{"compound": "SnGe2Sb6Te12", "system": "two-dimensional crystal", "method": "PET-OMat-S (machine-learned potential)", "remark": "doubtful: the cell and its end members may not have kept one structure", "enthalpy of mixing from the two-dimensional end members GeSb2Te4 and SnSb2Te4 of the same structure type [meV/atom]": 1.192}